Calculated properties

| compound | case | theory | interatomic distance for the H-H bond made in the reaction [angstrom] | bond order (Mayer) of the H-H bond created by the reaction |
|---|---|---|---|---|
| reactant complex of the gas-phase protolysis WHCp2F + HF → WCp2F2 + H2 | spin singlet | ωB97X-D3(BJ) | 3.80 | 0.00 |